Simulation summary

Compound	System	Method	Remark	Thermodynamic threshold (T = 0 K) [eV]
the gas-phase dissociative ionization e⁻ + Mo(cod)(CO)3 → Mo(CO)3 + cod⁺ + 2 e⁻	cod: 1,5-cyclooctadiene	PBE0-D3(BJ)//ωB97X-D3(BJ)	not checked against measurements	10.69